Formula & Space group & Theory & Result \\
\hline
tetragonal Y8GaGe5 & I-4, No. 82 & r2SCAN & plasma frequency 1.86 eV; rms Fermi velocity 2.30 ×10⁵ m/s; resistivity times mean free path 43.6 ×10⁻¹⁶ Ω m²; lowest plasma frequency 1.65 eV; highest plasma frequency 1.96 eV; resistivity times mean free path along best axis 41.0 ×10⁻¹⁶ Ω m² \\
tetragonal Sr4CdTl3 & I4/mmm, No. 139 & r2SCAN & plasma frequency 4.36 eV; rms Fermi velocity 6.41 ×10⁵ m/s; resistivity times mean free path 18.0 ×10⁻¹⁶ Ω m²; lowest plasma frequency 4.21 eV; highest plasma frequency 4.64 eV; resistivity times mean free path along best axis 17.0 ×10⁻¹⁶ Ω m² \\
tetragonal YZrGa6 & P4/mmm, No. 123 & r2SCAN & plasma frequency 5.66 eV; rms Fermi velocity 8.71 ×10⁵ m/s; resistivity times mean free path 14.8 ×10⁻¹⁶ Ω m²; lowest plasma frequency 5.61 eV; highest plasma frequency 5.76 eV; resistivity times mean free path along best axis 14.6 ×10⁻¹⁶ Ω m² \\
monoclinic Zr6MoIn5 & P2/m, No. 10 & r2SCAN & plasma frequency 2.45 eV; rms Fermi velocity 2.60 ×10⁵ m/s; resistivity times mean free path 22.9 ×10⁻¹⁶ Ω m²; lowest plasma frequency 2.29 eV; highest plasma frequency 2.54 eV; resistivity times mean free path along best axis 20.5 ×10⁻¹⁶ Ω m² \\
Pt5Ag3 & Amm2 & r2SCAN & plasma frequency 4.77 eV; rms Fermi velocity 4.01 ×10⁵ m/s; resistivity times mean free path 10.3 ×10⁻¹⁶ Ω m²; lowest plasma frequency 3.96 eV; highest plasma frequency 6.01 eV; resistivity times mean free path along best axis 6.68 ×10⁻¹⁶ Ω m² \\
tetragonal Ca2Pt3ZnGe4 & P-4m2, No. 115 & r2SCAN & plasma frequency 5.12 eV; rms Fermi velocity 6.80 ×10⁵ m/s; resistivity times mean free path 13.5 ×10⁻¹⁶ Ω m²; lowest plasma frequency 3.95 eV; highest plasma frequency 5.61 eV; resistivity times mean free path along best axis 11.4 ×10⁻¹⁶ Ω m² \\
Sr5Ge2Si & I4/mcm & r2SCAN & plasma frequency 1.18 eV; rms Fermi velocity 2.47 ×10⁵ m/s; resistivity times mean free path 91.7 ×10⁻¹⁶ Ω m²; lowest plasma frequency 0.56 eV; highest plasma frequency 1.40 eV; resistivity times mean free path along best axis 64.8 ×10⁻¹⁶ Ω m² \\
cubic BaCaMgZn & F-43m, No. 216 & r2SCAN & plasma frequency 3.31 eV; rms Fermi velocity 4.08 ×10⁵ m/s; resistivity times mean free path 20.3 ×10⁻¹⁶ Ω m² \\
LaMgRu & P-62m & r2SCAN & plasma frequency 2.79 eV; rms Fermi velocity 3.07 ×10⁵ m/s; resistivity times mean free path 21.2 ×10⁻¹⁶ Ω m²; lowest plasma frequency 2.32 eV; highest plasma frequency 3.54 eV; resistivity times mean free path along best axis 13.9 ×10⁻¹⁶ Ω m² \\
monoclinic Y3NiRh & P21/m, No. 11 & r2SCAN & plasma frequency 2.45 eV; rms Fermi velocity 2.77 ×10⁵ m/s; resistivity times mean free path 24.0 ×10⁻¹⁶ Ω m²; lowest plasma frequency 2.14 eV; highest plasma frequency 2.85 eV; resistivity times mean free path along best axis 18.4 ×10⁻¹⁶ Ω m² \\
orthorhombic YAu2Al5 & Immm, No. 71 & r2SCAN & plasma frequency 4.70 eV; rms Fermi velocity 7.79 ×10⁵ m/s; resistivity times mean free path 18.2 ×10⁻¹⁶ Ω m²; lowest plasma frequency 4.01 eV; highest plasma frequency 5.68 eV; resistivity times mean free path along best axis 12.8 ×10⁻¹⁶ Ω m² \\
orthorhombic Ca6Au5Ga & Immm, No. 71 & r2SCAN & plasma frequency 5.35 eV; rms Fermi velocity 7.02 ×10⁵ m/s; resistivity times mean free path 12.9 ×10⁻¹⁶ Ω m²; lowest plasma frequency 4.62 eV; highest plasma frequency 6.08 eV; resistivity times mean free path along best axis 10.1 ×10⁻¹⁶ Ω m² \\